aqueous [Sc(C6H4O2)2(H2O)2]⁻, distorted octahedral, singlet, ligand bound by 4 phenolic O; ligand, in any protonation state: catecholate by ωB97M-V/SMD//B3LYP-D4 with no outer waters => intrinsic atomic orbital charge on Sc 1.36 e, mean intrinsic atomic orbital charge per catecholate ligand -1.34 e, mean intrinsic atomic orbital charge per water ligand 0.16 e, intrinsic atomic orbital charge on the most positive H 0.435 e